DFT results

B2 Co3 Sc1 (P6/mmm) by LAK -> DOS near E_F (about ±0.4 eV) 0.528 states/eV per atom
AgSO4 (P-1), +1.5% biaxial strain in the (010) plane by WC -> DOS near E_F (about ±0.4 eV) 0.329 states/eV per atom, E_strain 0.713 meV/atom, average in-plane normal stress (+ tensile, − compressive) 0.608 GPa